First-principles data

MnFe2Ni3 in Pmmm, -3.6% biaxial strain in the (100) plane by GGA-PBE → DOS within ~0.2 eV of E$_{F}$ 1.017 states/eV per atom, spin polarisation near the Fermi level 23.43 %, max. atomic spin moment m$_{s}$ 2.338 μ_B